{"compound": "C12Sc17Ti", "space_group": "C2, #5", "method": "hybrid DFT (HSE06)", "DOS within ~0.4 eV of E_F [states/eV per atom]": 0.527}
{"compound": "As4CaCo6", "space_group": "P-6m2, #187", "system": "rhodium incorporated on the cobalt sublattice (11-fold site), 1/18 substitution", "method": "hybrid DFT (HSE06)", "remark": "doubtful: the cell isn't fully relaxed", "DOS within ~0.4 eV of E_F [states/eV per atom]": 0.382}
{"compound": "TiPt5P", "space_group": "P4/mmm", "system": "neutral Ti vacancy, 28-atom cell", "method": "r2SCAN+D3(BJ)-ATM", "remark": "doubtful", "DOS within ~0.4 eV of E_F [states/eV per atom]": 0.311}
{"compound": "SrN (strontium mononitride)", "space_group": "C2/m, #12", "method": "DFT (r2SCAN)", "DOS within ~0.4 eV of E_F [states/eV per atom]": 0.449}
{"compound": "Co2AgCu2", "space_group": "R3m", "system": "Ni substituting for Cu (next to 6 Co and 6 Cu), 1 in 14", "method": "DFT (r2SCAN)", "DOS within ~0.4 eV of E_F [states/eV per atom]": 0.590, "spin polarisation near the Fermi level [%]": -55.48, "total spin moment per cell [μB]": 26.44, "largest single-site spin moment (m_max) [μB]": 1.986}
{"compound": "Hf3In3Ti2", "space_group": "P63/mcm, #193", "system": "neutral indium monovacancy, 32-atom supercell", "method": "DFT (r2SCAN)", "DOS within ~0.4 eV of E_F [states/eV per atom]": 1.012}
{"compound": "AlGa3N3P", "space_group": "P3m1, #156", "system": "neutral antisite aluminum on the gallium sublattice (site 2 of 6), 48-atom supercell", "method": "DFT-PBEsol", "DOS within ~0.4 eV of E_F [states/eV per atom]": 0.068}
{"compound": "CoNi5Pd2", "space_group": "R3m, #160", "method": "AM05", "DOS within ~0.4 eV of E_F [states/eV per atom]": 1.433, "spin polarisation near the Fermi level [%]": -63.64, "largest single-site spin moment (m_max) [μB]": 1.767}